Calculated properties

Within HSE06, In4NAs3 in P3m1 is found to have a theoretical electronic band gap of 0.0 eV.
Zr6GaSb in Pm-3 (on the lattice of Ta6GaSb) was studied in PBEsol, where its electron-phonon mass enhancement parameter λ equals 0.844 and its electronic mean free path at T = 300 K equals 1.709 nm.
Sc2InN3 in C2/c was studied in DD-r2SCANH, where its theoretical direct band gap equals 2.691 eV.
Ba2Zn3Ga in Pmm2 was studied in optB88-vdW (remark: doubtful: it includes the strain energy of another functional's geometry), where its E_f equals -0.3 eV atom⁻¹.
Sc2AlGaN4 in C2/m was studied in mBEEF, where its theoretical direct band gap equals 2.186 eV.
HfSn2S5Se in Cm was studied in r²SCAN (remark: doubtful), where its average ε_∞ equals 7.444 and its static refractive index n(0) averaged over directions equals 2.728.
CdZn2Te3 in C222_1 was studied in PBEsol, where its wavenumber of the lowest-lying optical phonon at the Brillouin zone centre (negative if imaginary) equals 37.78 cm^-1.
Within PBEsol, FeCo4Al3 in P4/mmm is found to have a bulk modulus of 198 GPa.
Within PBEsol, ordered In0.25Ga0.75P in R3m is found to have a wavenumber of the lowest-lying optical phonon at the Brillouin zone centre (negative if imaginary) of 50.96 cm^-1.
AgZn2GaSe4 in I-42m (+1.2% uniaxial strain along [110]) was studied in HSE06, where its average Poisson strain equals -0.382 %.
MgAsPN4 in Cc was studied in PBEsol, where its bulk modulus equals 95 GPa.
NiSi in Pmmn (+1.5% shear strain between [010] and [100]) was studied in SCAN, where its mean density of states in a window of roughly ±0.2 eV centred on E_F equals 0.256 states/eV per atom, its average band velocity magnitude at E_F equals 6.076 10⁵ m/s, its strain energy E_s equals 1.044 meV atom⁻¹ and its tangential stress equals 2.003 GPa.